crystal & symmetry & system & theory & remark & result \\
\hline
unsupported 6-cation-layer HfO$_2$ ($\bar{1}$11) slab cleaved from the monoclinic P21/c phase & - & 2 Hf of the outermost cation layer replaced by Sm, with 1 O vacancy, per 44 Å² cell, no adsorbates & r2SCAN+rVV10 & not checked against measurements & solution energy (taking up bixbyite Sm2O3 and giving off monoclinic HfO2) -0.512 eV per Sm; doping-induced change in the vacuum level difference (dopant-side surface minus opposite surface) -1.30 eV \\
tetragonal P4mm PbTiO$_3$(001) ferroelectric capacitor with Cr(001) electrodes under short-circuit boundary conditions & - & 17 cation planes thick, ending in TiO2, bcc Cr strained to fit the film, abrupt single-domain model, at the interface that the polarization points toward & r2SCAN+rVV10 & not checked against measurements & height of the first electrode layer above the film's outermost cations 1.77 Å; buckling of the interfacial electrode plane 0.00 Å; Bader charge summed over the near half of the electrode, per interface area 2.17 e/nm²; average net charge on the film's outermost oxygen atoms from Bader analysis -1.27 e; largest outward offset of the film's O from its terminal cation layer -0.17 Å \\
Cu(CF3C(O)CC(CF3)O)(vtms) adsorbed on Al-terminated θ-CuAl2(001) & - & vtms: vinyltrimethylsilane, SiC5H12 & rev-vdW-DF2 & - & Bader charge on the adsorbate (net) -4.87 e; Δφ on adsorption at 1.83 nm² per adsorbate 0.48 eV; highest harmonic vibrational frequency of the adsorbate 3013 cm-1 \\
monoclinic HfO2 & P21/c & C on O's site next to F on O's site, charge -1, on the O site with 4 Hf at 2.14 to 2.25 Å and the O site with 3 Hf at 2.04 to 2.14 Å, atom: F with 3 Hf at 2.08 to 2.34 Å, 3 O at 2.54 to 2.68 Å and 1 C at 2.60 Å, part of the defect & r²SCAN & - & ground-state Bader charge of F -0.79 e \\